Relaxed structures from a DFT study of N on O's site near the interface of amorphous HfO2 on amorphous InGaZn4O7

They can include metastable forms and reference structures, such as a clean host or a free molecule. Learned potentials proposed many of the starting structures, and made any amorphous part.

A periodic cell (Ga22Hf80In22NO313Zn88, charge +4, net moment 1 μB), relaxed in HSE06:
526
Lattice="11 11 0 -11 11 0 0 0 26.5684" pbc="T T T"
O -6.608 8.576 0.096
O 4.352 8.586 0.074
O -0.012 6.961 0.329
O -0.026 18.029 0.522
O 3.029 6.38 0.576
O 2.945 17.438 0.697
In 1.56 2.409 0.837
O 6.807 8.94 0.84
O -4.234 8.922 0.907
O -1.281 9.279 0.897
O -1.241 20.436 0.862
Zn -3.822 7.039 0.975
In 1.455 13.261 0.995
Zn 0.219 21.715 1.04
Zn -3.611 18.056 1.058
O -4.866 5.448 1.333
Zn 0.167 10.509 1.327
O -4.748 16.477 1.281
O 1.367 4.381 1.424
Zn 2.966 8.242 1.378
Zn -8.115 8.338 1.422
Zn 5.817 12.693 1.434
Zn -5.083 12.756 1.439
In -2.97 10.439 1.522
In 8.037 10.477 1.494
O -5.817 10.944 1.49
O 1.333 15.291 1.534
O -9.116 9.914 1.609
O 5.027 10.873 1.556
Zn 4.479 5.877 1.882
Zn -0.971 7.47 1.877
O -0.097 1.537 1.968
Zn 4.379 16.91 1.984
O 1.683 9.417 2.231
Zn -7.626 11.007 2.21
O -0.134 12.385 2.197
Zn -0.784 18.824 2.171
O -3.175 12.341 2.28
O 7.823 12.37 2.26
Zn 5.653 9.124 2.437
Zn -5.443 9.153 2.509
Zn 3.34 10.889 2.529
O -8.334 12.802 2.5
O 5.357 14.124 2.647
O -5.588 14.225 2.572
Ga -1.677 2.287 2.693
O -2.139 4.046 2.685
Zn -4.129 4.266 2.725
O -2.62 7.083 2.747
O 2.58 12.648 2.673
Zn -4.033 15.32 2.708
O 4.397 7.744 2.791
O -6.702 7.751 2.828
O -2.075 14.978 2.793
O -2.531 18.132 2.751
Ga -1.696 13.206 2.879
Zn 1.544 5.17 3.142
O 0.267 6.656 3.31
Zn 1.47 16.044 3.291
O 3.511 5.404 3.573
O -3.9 9.879 3.572
O 7.104 9.895 3.574
Zn 0.999 1.812 3.7
Ga 0.863 8.389 3.65
In -7.222 14.154 3.743
O 3.453 16.373 3.678
O 0.126 17.406 3.697
In 3.722 14.098 3.845
O -0.723 9.27 3.931
O -6.921 10.451 4.037
Zn 0.946 12.707 3.96
O -0.709 20.066 3.952
In -1.982 5.615 4.088
Zn -2.648 8.549 4.158
In -1.925 16.591 4.174
Zn 8.231 8.505 4.3
O 4.015 10.444 4.309
O -1.001 1.795 4.417
O 1.749 3.521 4.384
Ga 3.836 7.061 4.432
Zn -5.126 11.112 4.507
Zn 5.842 11.086 4.539
O 1.721 14.428 4.524
Ga 3.713 18.072 4.496
O -1.061 12.748 4.634
O -3.935 15.867 4.637
O 2.228 19.259 4.646
O -3.917 4.856 4.669
Zn 10.164 10.852 4.68
O 2.321 8.22 4.757
Ga 0.434 18.838 4.821
Zn -0.877 10.832 5.027
O -5.935 12.99 5.034
O -9.668 11.267 5.091
O 5.021 12.999 5.131
Ga -8.243 9.974 5.155
O 1.276 11.128 5.42
Ga 2.772 9.899 5.486
Zn -4.601 14.312 5.488
Zn 6.385 14.289 5.541
O -2.651 18.119 5.643
O -0.945 4.837 5.723
O -2.65 7.263 5.709
O -5.989 7.378 5.748
Zn 1.049 4.545 5.908
O 4.909 7.271 5.892
O -0.969 15.809 5.933
Zn -1.414 2.895 6.014
Zn 0.983 15.461 6.045
Zn -4.658 6.025 6.103
Zn -4.457 17.142 6.129
Zn -1.421 13.926 6.205
O 9.124 10.609 6.271
N 0.245 7.555 6.361
O -2.169 10.423 6.355
O 2.365 5.797 6.496
O -4.943 10.826 6.521
O 6.135 10.921 6.482
O 2.195 16.855 6.496
O 0.119 18.854 6.625
Ga -9.743 12.236 6.674
Zn -6.286 12.272 6.807
O 7.818 13.455 6.763
O 0.417 2.829 6.911
Zn -5.83 8.97 6.901
O -7.709 9.613 6.906
Zn 4.735 12.34 6.935
O -3.228 13.412 6.869
O -5.63 15.34 6.878
O 5.279 15.387 6.91
O 0.666 8.372 7.023
Zn -2.801 8.766 7.077
Ga 7.788 11.57 7.058
Ga 1.243 12.04 7.058
O 0.399 13.653 7.105
O 3.254 9.315 7.18
Ga -3.335 11.564 7.192
In -1.641 6.134 7.284
Zn 3.386 7.314 7.272
Zn 3.618 4.658 7.365
Zn 5.457 9.337 7.426
In -1.536 17.485 7.363
Zn -0.786 20.484 7.387
O -8.092 12.232 7.481
Zn 3.612 16.095 7.538
O 2.975 12.05 7.669
Zn 1.871 18.392 7.717
O -3.553 5.537 7.917
O -10.45 10.983 7.858
O -3.423 16.511 7.92
O -4.431 8.441 8.205
O 6.755 8.298 8.336
O -1.674 7.944 8.441
O 0.822 10.741 8.385
Ga -8.39 10.429 8.505
O -5.673 12.992 8.519
In -4.359 14.643 8.455
In 6.537 14.698 8.526
Zn 0.633 3.718 8.736
O -0.452 5.276 8.697
O 5.348 13.033 8.673
O -0.326 16.386 8.737
Ga 2.841 10.384 8.829
O 7.845 11.286 8.847
Zn 0.617 14.672 8.847
O 3.541 17.709 8.827
O -1.432 19.297 8.791
O 2.576 4.081 8.945
O 4.061 6.942 9.04
O -2.955 11.186 8.961
O 4.729 10.289 9.1
O 2.587 14.976 9.09
O 1.775 19.845 9.13
Zn -7.694 13.313 9.226
Ga 0.302 0.803 9.53
Zn 3.52 13.296 9.473
In -4.454 17.503 9.465
In -4.34 6.585 9.555
O -6.819 10.229 9.68
O -0.375 2.443 9.807
In -0.616 8.916 9.845
Zn 5.953 11.58 9.843
Zn -7.037 8.276 9.89
In 7.831 9.287 9.862
O -8.909 11.763 9.94
O -0.267 13.274 9.943
In -3.937 9.575 9.973
Ga 0.607 11.71 9.968
Zn -5.605 11.842 10.011
O -5.609 15.782 10.01
Zn 4.55 8.612 10.138
O 5.404 15.947 10.122
O 2.405 11.804 10.33
In 3.43 5.505 10.409
Ga -0.767 5.928 10.356
O 2.623 9.209 10.375
O 10.161 10.764 10.418
Zn 8.446 12.449 10.403
O -3.582 14.151 10.438
O 7.426 14.16 10.434
Ga -0.754 16.861 10.433
In -0.018 19.852 10.355
Zn -2.77 12.421 10.492
In 3.311 16.431 10.504
O 0.351 7.318 10.693
O -2.618 6.159 10.787
O -5.118 8.056 10.79
O -2.587 17.067 10.791
O 6.244 7.875 10.948
O -6.847 13.102 11.026
O -0.12 10.472 11.057
O 0.518 17.997 11.102
O -2.354 8.989 11.243
O -4.279 11.226 11.236
O 7.213 10.984 11.252
O 4.279 13.158 11.339
Zn -5.354 14.405 11.406
Zn 5.692 14.437 11.499
O -1.953 19.754 11.517
Zn -2.549 4.332 11.611
O -0.553 4.576 11.602
In -7.778 10.962 11.641
Zn -2.59 15.321 11.673
O -0.561 15.49 11.7
O 3.607 18.266 11.68
Zn -0.194 2.633 11.777
Zn 1.903 7.999 11.778
Zn -0.302 13.599 11.882
O 2.353 4.574 11.957
O 4.928 9.675 12.041
O -9.496 9.839 12.027
In 3.234 10.779 12.018
O 3.742 6.868 12.157
Zn -1.696 10.536 12.244
Zn 9.225 10.594 12.22
O 2.367 15.675 12.216
Zn 1.915 18.976 12.221
O 9.17 12.658 12.312
Zn 2.727 13.713 12.329
Zn -2.806 7.435 12.389
O -1.934 12.506 12.351
Zn -8.192 13.694 12.407
Zn -2.722 18.276 12.456
Ga 5.215 7.943 12.646
Ga -5.974 8.013 12.659
O -6.313 9.828 12.68
O 1.082 1.885 12.981
Zn 0.654 5.296 12.952
Zn 6.236 10.862 12.986
O 1.055 12.748 12.956
Zn -4.69 10.905 13.121
Zn 0.518 16.469 13.066
O -5.805 15.045 13.172
O -4.514 7.103 13.339
O 2.103 9.481 13.332
O 5.133 15.081 13.295
O 1.227 7.053 13.436
O -2.832 4.148 13.512
Zn 3.549 5.225 13.496
O 6.595 7.016 13.501
O -7.241 12.067 13.45
O -2.768 15.098 13.588
Zn -10.085 10.92 13.741
Zn 0.777 10.861 13.71
O -1.642 6.708 13.772
O 4.116 11.558 13.792
O 6.597 12.696 13.835
Ga 8.319 13.317 13.837
O 1.367 18.127 13.815
Zn -4.51 5.187 13.939
O -0.939 9.918 13.915
O -4.404 12.705 13.922
Zn 3.424 15.919 13.88
O -1.429 17.616 13.876
O -0.873 21.008 13.867
Ga -2.652 13.281 13.958
Zn -4.462 16.076 14.066
Zn -0.352 8.033 14.189
O -3.846 9.631 14.337
O 7.12 9.674 14.327
Zn -0.33 19.152 14.329
O 2.975 3.354 14.386
O 2.936 13.971 14.358
O -0.088 4.272 14.528
O 4.567 8.358 14.512
O -6.551 8.117 14.633
Zn -7.013 10.373 14.648
O -0.024 15.205 14.633
Hf 4.878 13.275 14.739
Hf -6.182 13.364 14.686
Hf 2.521 7.906 14.846
O -8.844 9.773 14.914
Hf 1.176 2.78 14.989
Hf 1.092 13.565 15.018
Hf -1.774 5.269 15.204
O -1.484 12.612 15.246
O 9.299 12.569 15.197
O 3.071 6.024 15.28
Zn 4.353 10.257 15.284
Hf 8.73 10.397 15.393
Hf -1.665 16.252 15.368
Hf 2.528 18.718 15.441
Hf -4.502 7.881 15.503
Hf 6.582 7.901 15.495
Hf -2.254 10.258 15.5
O 1.189 11.597 15.469
O 2.965 16.729 15.548
O -3.771 5.941 15.576
O -10.015 11.947 15.605
O -3.661 16.942 15.672
O 0.719 8.181 15.887
O -6.269 11.785 16.003
O -5.89 14.96 15.969
O 5.015 14.857 16.081
O 0.609 18.967 16.143
O -2.523 19.401 16.116
O -2.855 3.812 16.194
O -2.531 8.354 16.155
O -2.824 14.773 16.206
O 4.836 11.971 16.291
O 3.012 9.184 16.523
O -3.452 11.547 16.5
O 7.58 11.493 16.643
O -0.735 21.045 16.605
O 1.873 3.488 16.785
O 1.791 14.233 16.784
O -1.142 6.053 16.905
O 5.368 6.677 16.936
O -5.175 9.175 16.931
O 5.772 9.247 16.872
O -0.775 10.014 16.867
Hf -9.696 10.341 16.87
Hf 3.38 4.889 16.987
O -5.613 6.642 17.001
Hf 1.3 10.304 17.02
O -8.117 8.803 17.183
Hf -2.274 13.126 17.243
Hf 8.742 13.149 17.207
Hf 3.331 15.618 17.223
O -1.188 17.064 17.157
Hf -4.425 4.757 17.346
Hf -4.408 15.777 17.362
Hf -0.754 7.937 17.465
Hf -0.888 19.084 17.481
Hf -5.191 11.126 17.614
Hf 5.901 11.178 17.79
O -0.753 3.552 17.997
Hf 4.42 8.025 18.052
O -9.049 11.788 18.052
O -0.785 14.569 18.052
O 2.951 6.467 18.221
Hf -6.536 7.965 18.173
O 1.858 11.764 18.16
O -0.869 1.086 18.312
O -0.865 12.094 18.338
O -3.798 13.931 18.306
O 7.243 13.89 18.331
O -6.195 15.383 18.412
O 2.984 17.279 18.352
Hf 0.906 2.374 18.494
O 4.891 15.317 18.536
O 0.761 9.049 18.579
Hf 0.846 13.397 18.569
O 0.331 20.453 18.637
O -3.287 5.875 18.668
O -3.369 16.903 18.749
O -2.068 8.616 18.934
O -6.261 9.929 18.933
O 4.6 9.96 18.908
O -2.266 19.727 18.903
O -3.564 11.325 18.95
O 0.121 6.584 19.098
O 7.466 11.298 19.127
O 2.246 3.888 19.235
Hf -1.454 5.1 19.151
O -5.927 12.543 19.163
O 2.315 14.867 19.17
Hf -1.485 16.162 19.198
O 5.117 12.547 19.291
O 0.3 17.928 19.32
Hf -1.761 10.638 19.537
Hf 9.364 10.656 19.578
O 5.541 7.524 19.708
O -5.382 7.444 19.816
Hf -6.854 14.293 19.999
Hf 1.721 5.688 20.097
Hf 4.2 14.298 20.128
Hf 1.821 16.742 20.094
Hf -3.333 7.679 20.242
Hf 7.617 7.704 20.22
Hf -3.865 13.03 20.281
O -2.413 14.684 20.349
O -2.347 3.622 20.392
Hf 7.206 13.021 20.38
Hf 1.06 19.824 20.373
O 0.618 2.013 20.482
Hf 1.143 8.934 20.495
O -8.616 10.374 20.534
Hf -6.665 11.015 20.522
O 2.39 10.459 20.609
Hf 4.355 11.027 20.582
O 0.591 13.109 20.553
O -0.096 4.669 20.743
O 2.636 7.569 20.717
O -0.098 15.727 20.707
O 2.724 18.612 20.659
O -2.098 12.158 20.801
O -2.09 6.371 20.935
O 8.978 12.13 20.903
O -2.04 17.457 20.895
O -0.203 10.41 20.955
O -0.143 21.366 21.05
O -7.68 12.732 21.115
O -5.157 14.444 21.07
O 5.891 14.466 21.144
O 3.542 5.025 21.154
O -2.716 9.536 21.213
O 3.339 12.74 21.226
O 3.566 16.051 21.173
O 8.313 9.522 21.291
O -4.874 11.548 21.403
O 6.135 11.538 21.486
Hf -0.966 2.743 21.56
Hf 4.664 7.337 21.602
Hf -1.097 13.763 21.576
Hf -6.325 7.397 21.654
O 4.706 9.425 21.817
Hf -9.412 11.768 21.825
O -6.314 9.459 21.863
Hf 1.552 11.863 21.856
O -0.063 7.949 21.955
O -0.074 19.013 22.031
O 6.674 7.942 22.087
O -4.308 7.979 22.12
O 1.371 5.868 22.274
O 1.376 16.951 22.293
Hf -0.801 16.935 22.436
Hf -0.852 5.874 22.469
O 5.71 5.864 22.607
O -3.145 13.554 22.638
O -5.3 5.895 22.672
Hf -4.433 10.043 22.67
Hf 6.587 9.987 22.665
O 7.769 13.518 22.695
Hf -1.129 9.827 22.78
Hf 9.847 9.879 22.828
O 1.651 3.164 22.898
O -9.333 9.721 22.944
O 1.496 9.699 22.889
O -0.201 12.24 22.913
Hf -4.496 15.055 22.944
O -0.163 1.12 22.951
O 1.775 14.305 22.999
Hf 6.503 15.072 23.023
Hf 2.898 4.578 23.065
Hf 2.989 15.763 23.141
O -0.755 3.925 23.201
O -0.706 14.965 23.191
O 3.579 7.33 23.311
Hf 1.54 7.658 23.357
O -2.76 16.473 23.383
O 3.519 18.162 23.353
Hf 1.505 18.731 23.417
O -2.785 5.449 23.453
O -2.719 10.864 23.496
O 8.229 10.854 23.579
O -6.409 14.454 23.603
O -2.161 8.207 23.682
O -8.572 11.974 23.743
O 4.575 14.497 23.698
O 2.238 12.002 23.82
O -2.202 19.267 23.766
Hf -3.937 7.076 24.053
Hf -3.896 18.062 24.056
O -5.26 11.604 24.224
O -0.054 6.702 24.326
O 5.655 11.622 24.273
Hf 0.486 13.598 24.447
O -0.064 17.733 24.384
Hf 0.483 2.427 24.499
O -4.932 8.901 24.458
O 6.011 8.871 24.462
Hf -3.205 12.465 24.639
Hf 7.695 12.486 24.637
O -0.295 9.689 24.688
O -0.192 20.613 24.68
O 2.481 5.653 24.751
Hf -6.914 12.854 24.844
Zn -1.913 4.098 24.896
Hf -9.133 10.415 24.923
Hf 3.974 12.863 24.878
O -3.816 14.53 24.937
Zn -1.924 15.193 24.885
O 2.444 16.574 24.939
Hf 1.767 10.38 24.953
O 7.132 14.539 25.011
O -1.502 2.05 25.104
O -1.417 13.044 25.127
O 5.61 6.091 25.225
O 2.103 8.381 25.207
O 2.168 19.403 25.232
O -5.414 6.117 25.276
Hf 3.925 7.132 25.373
Hf -1.142 8.043 25.521
Hf 3.854 18.103 25.482
O 2.368 2.917 25.554
Hf -1.122 19.036 25.598
O -0.06 4.071 25.7
O -7.333 11.001 25.746
O 3.613 10.955 25.698
O 2.205 13.777 25.702
O -0.132 15.17 25.721
O -2.822 7.008 25.865
O -2.785 17.934 25.856
Hf -5.442 10.151 26.049
Hf 5.511 10.169 26.014
O -10.159 11.828 26.017
Zn -5.066 15.356 26.238
Hf 1.173 5.486 26.329
O -3.675 11.311 26.27
O 7.181 11.404 26.339
Zn 5.833 15.345 26.262
O 0.961 11.47 26.428
O -5.896 13.574 26.384
O 4.968 13.576 26.428
Hf 1.109 16.492 26.509
